We ran MACE-MPA-0 (machine-learned potential) on trigonal MnAl2Pd9 (P-3m1, trigonal) (remark: doubtful: the cell and its end members may not have kept one structure) and found that its formation energy referenced to the Pm-3m phases of MnPd3 and AlPd3 is -9.239 meV per atom.